{"compound": "Pt on Si's site near the interface of SiO2 on Si0.75Ge0.25(001) strained to Si", "system": "at a depth of 3.4 Å in the Si0.75Ge0.25 from interface 1", "method": "TASK", "remark": "one site in one model; shallow levels aren't counted", "thermodynamically stable charge state for EF at the Si0.75Ge0.25 valence band maximum [e]": 0.00, "stable defect charge state at EF = EC of Si0.75Ge0.25 [e]": -1}